Simulation summary

compound & symmetry & case & functional & remark & result \\
\hline
Ca2ZnAsP & Cmc21 & - & r²SCAN & - & maximum phonon frequency 331 cm-1; maximum longitudinal phonon frequency at the Gamma point 331 cm-1; average phonon frequency 176 cm-1; Debye temperature Θ_D based on the mean phonon frequency ⟨ω⟩ 338 K; largest gap in the phonon spectrum 0 cm-1; ZPVE 32.7 meV atom⁻¹ \\
AlGaMgSeTe3 & P1, no. 1 & - & r2SCAN+rVV10 and r2SCAN & - & position of the strongest Raman peak 102 cm-1; % of total integrated Raman intensity in the dominant peak 31; absolute Raman efficiency of the dominant peak 2600 ×10⁻⁹ per cm per sr; total Raman scattering efficiency 8500 ×10⁻⁹ per cm per sr; directionally averaged high-frequency permittivity 6.72 \\
Tb(HCO2)3 & R3m, no. 160 & conduction-band electrons & HSE & - & thermopower at 300 K for a doping level of 1e+18 cm⁻³ -579 μV/K; thermopower at 300 K for a doping level of 1e+19 cm⁻³ -381 μV/K; thermopower at 300 K for a doping level of 1e+20 cm⁻³ -193 μV/K; thermopower at 300 K for a doping level of 1e+21 cm⁻³ -59 μV/K \\
CoMn2O6Ti & R3, no. 146 & T = 600 K & r2SCAN+U & - & cutoff frequency for 50% of the phonon heat transport in 100 nm grains 96 cm-1; cutoff frequency for 90% of the phonon heat transport in 100 nm grains 243 cm-1 \\
BaCuS3Sm & Cmcm, no. 63 & - & r²SCAN & - & minimum Cu–S interatomic distance 2.33 Å; minimum Sm–S interatomic distance 2.76 Å; minimum Ba–S interatomic distance 3.15 Å \\
C4H9NaO7 & P-1, no. 2 & mobile holes (h⁺) & r2SCAN + SOC & The holes are so heavy that they may hop rather than move in bands, which the calculation assumes & thermopower at 300 K for a doping level of 1e+18 cm⁻³ 793 μV/K; thermopower at 300 K for a doping level of 1e+19 cm⁻³ 595 μV/K; thermopower at 300 K for a doping level of 1e+20 cm⁻³ 396 μV/K; thermopower at 300 K for a doping level of 1e+21 cm⁻³ 191 μV/K \\
CaCuO2 & Cmmm, no. 65 & T = 600 K & r²SCAN & - & 3rd-order/2nd-order force ratio in percent for thermal displacements with classical statistics 25; percent of heat-carrying phonon scattering due to four-phonon processes 19; Wigner coherence term as a percentage of total κ_L 22 \\
ordered In0.5Al0.5O & R-3m, no. 166 & mobile holes (h⁺) & r2SCAN + SOC & The undoped crystal's own electrons and holes change the coefficient by 10 μV/K or more up to 10¹⁸ per cm³ at 300 K, up to 10¹⁹ at 600 K and up to 10¹⁹ at 900 K, and the second set's often at heavier doping and lower temperature too. Those values hang on the gap, and on giving electrons and holes the same relaxation time. r2SCAN usually makes a gap too narrow. HSE06 gives these bands a gap of 0.38 eV & thermopower at 300 K for a doping level of 1e+18 cm⁻³ 372 μV/K; thermopower at 300 K for a doping level of 1e+19 cm⁻³ 186 μV/K; thermopower at 300 K for a doping level of 1e+20 cm⁻³ 34 μV/K \\
ordered Mg0.25Zn0.75S & Pm, no. 6 & - & r²SCAN & - & average ħω_LO 44 meV \\
Bi2Se2Te & R3m, no. 160 & - & r2SCAN and r2SCAN+rVV10 & - & static dielectric constant κ 61.1 \\
AlCa3Sb3 & Pnma, no. 62 & T = 300 K & r2SCAN+rVV10 & - & a-axis lattice thermal conductivity of a single 100 nm grain 1.3 W m⁻¹ K⁻¹; lattice thermal conductivity along the b axis within a single 100 nm grain 2.0 W m⁻¹ K⁻¹; c-axis lattice thermal conductivity of a single 100 nm grain 0.86 W m⁻¹ K⁻¹ \\
GdLiO12P4 & C2/c, no. 15 & T = 600 K & r²SCAN & - & a-axis lattice thermal conductivity 1.8 W m⁻¹ K⁻¹; lattice thermal conductivity along the b axis 1.7 W m⁻¹ K⁻¹; phonon thermal conductivity parallel to c 1.6 W m⁻¹ K⁻¹ \\
ordered Hg0.5Zn0.5S & P-4m2, no. 115 & mobile holes (h⁺) & r2SCAN + SOC & The undoped crystal's own electrons and holes change the coefficient by 10 μV/K or more up to 10¹⁸ per cm³ at 900 K, and the second set's often at heavier doping and lower temperature too. Those values hang on the gap, and on giving electrons and holes the same relaxation time. r2SCAN usually makes a gap too narrow. HSE06 gives these bands a gap of 1.54 eV & thermopower at 900 K for a doping level of 1e+18 cm⁻³ 598 μV/K; thermopower at 900 K for a doping level of 1e+19 cm⁻³ 498 μV/K; thermopower at 900 K for a doping level of 1e+20 cm⁻³ 307 μV/K; thermopower at 900 K for a doping level of 1e+21 cm⁻³ 148 μV/K \\
austinite (AsCaHO5Zn) & - & - & r²SCAN & - & max. longitudinal piezo coefficient e 0.10 C/m²; largest longitudinal piezoelectric charge coefficient 1.1 pC/N; largest piezoelectric shear constant d 2.9 pC/N; magnitude of d_h 0.0 pC/N; maximum g_33 over all directions 11.7 mV m/N; highest electromechanical coupling constant K² (thickness mode) 0.1 % \\
Sb2TeS5 & Cmcm & electrons & r2SCAN + SOC & The undoped crystal's own electrons and holes change the coefficient by 10 μV/K or more up to 10¹⁸ per cm³ at 600 K and up to 10¹⁹ at 900 K, and the second set's often at heavier doping and lower temperature too. Those values hang on the gap, and on giving electrons and holes the same relaxation time. r2SCAN usually makes a gap too narrow. HSE06 gives these bands a gap of 0.65 eV & thermopower at 900 K for a doping level of 1e+18 cm⁻³ -224 μV/K; thermopower at 900 K for a doping level of 1e+19 cm⁻³ -259 μV/K; thermopower at 900 K for a doping level of 1e+20 cm⁻³ -199 μV/K; thermopower at 900 K for a doping level of 1e+21 cm⁻³ -21 μV/K \\
LaS6Sc3 & P2_1/m, no. 11 & T = 300 K & r²SCAN & - & median speed of heat-carrying phonons along the lowest-κ direction 1.9 km s⁻¹; median τ of heat-carrying phonons along the direction of lowest κ 9.6 ps \\